{"compound": "orthorhombic SrAg2GaSn", "space_group": "Imm2", "method": "DFT-r2SCAN", "enthalpy of formation [eV atom⁻¹]": -0.35}
{"compound": "Ca2PtO4", "space_group": "Pbam", "method": "DFT-PBEsol", "remark": "without LO-TO splitting", "ω_max(Γ) [1/cm]": 591}